DFT results

Task: estimate the r2SCAN molecular dynamics result for the recoil ejection of H from the surface of HCl/Si(100) at a coverage of 5.1 HCl per nm² (starting from the clean p(2×2) buckled-dimer surface) (kick along the outward normal to the H atom, which has 1 H-Si bond to the surface and lies 0.81 Å below the highest atom, 1.18 nm² cell at 0 K, one trajectory after a recoil of 3.906 eV).
Answer: sphere-integrated magnetic moment on the H after 2.05 fs 0.00 μ_B, sphere-integrated magnetic moment on the H after 4.59 fs 0.00 μ_B, sphere-integrated magnetic moment on the H after 8.18 fs 0.30 μ_B, sphere-integrated magnetic moment on the H after 14.9 fs 0.35 μ_B, sphere-integrated magnetic moment on the H after 49.8 fs 0.38 μ_B and sphere-integrated magnetic moment on the H after 73.58 fs 0.38 μ_B